DFT results

HSE gives Zr replacing Mo in 2H-molybdenum ditelluride (space group P6_3/mmc, No. 194) a distance from the Zr atom to its nearest neighbour, Te (charge 0) of 2.81 Å, a displacement of the Zr atom from the lattice site (charge 0) of 0.04 Å, a distance from the Zr atom to its nearest neighbour, Te (charge -1) of 2.81 Å and a displacement of the Zr atom from the lattice site (charge -1) of 0.05 Å.